Simulation summary

Within CCSD(T)//ωB97X-D3(BJ), the gas-phase dissociative ionization e⁻ + Co(NMe2)2 → Co(NMe2)⁺ + NMe2 + 2 e⁻ (remark: not checked against measurements) is found to have a 0 K thermochemical threshold energy of 9.96 eV.